Q: What does r2SCAN+rVV10 give for barium disulfide (C2/c, no. 15)?
A: The net magnetization is 0.00 μB per atom.

Q: What does r²SCAN give for YbPtSn (P6̄2m, no. 189)?
A: The net magnetization is 0.00 μB per atom.